Q: What does hybrid DFT (HSE06) give for a S atom occupying an O lattice site (SO) in monoclinic Ga₂O₃ (charge +3, spin 1/2, on the O site with 3 Ga at a mean 1.91 Å, about C1 symmetry, nucleus: Ga with 5 O at 1.89 to 2.03 Å and 1 S at 2.51 Å, 2.51 Å from the atom with the most spin) (remark: this charge is never the stable one; the isotropic part lacks core polarization)?
A: The isotropic hf interaction constant a of ⁶⁹Ga is -44.6 MHz and the anisotropic part (A∥ − a_iso)/2 of the ⁶⁹Ga hyperfine interaction is 4.39 MHz.

Q: What does r2SCAN on HSE06 geometries give for Nb on Ga's site in wurtzite GaN [P63mc] (charge +1, spin 1/2, about C1 symmetry, nucleus: Ga with 4 N at 1.93 to 1.96 Å, 3.28 Å from the atom with the most spin, the lower in isotropic coupling's size of 2 such) (remark: the isotropic part lacks core polarization; in a test radical the isotropic part was over 25% off the all-electron value)?
A: The isotropic hf interaction constant a of ⁶⁹Ga is 99.6 MHz and the anisotropic part (A∥ − a_iso)/2 of the ⁶⁹Ga hyperfine interaction is 3.90 MHz.

Task: estimate the r2SCAN on HSE06 geometries result for Mn on Ga's site in zinc-blende GaAs [F-43m] (charge -1, spin 5/2, about Td symmetry, nucleus: Ga with 4 As at 2.44 to 2.46 Å, 8.03 Å from the atom with the most spin, mean of 12 alike) (remark: the isotropic part lacks core polarization; in a test radical the isotropic part was over 25% off the all-electron value).
Answer: isotropic hf interaction constant a of ⁶⁹Ga 2.25 MHz and anisotropic part (A∥ − a_iso)/2 of the ⁶⁹Ga hyperfine interaction 0.10 MHz